Calculated properties

hybrid DFT (HSE06) gives MgGa2SiAs4 (space group Fmm2) a unit cell dimension a of 8.163 Å, a b of 8.166 Å, a unit cell dimension c of 11.11 Å, a mass per unit volume of 4.408 g/cm³ and an average nearest-neighbour interatomic distance of 2.414 Å. hybrid DFT (HSE06) predicts that Cd8Mg2S6TeSe3 (space group Pm) (pressure: 4 GPa) has a calculated VBM–CBM gap of 1.87 eV.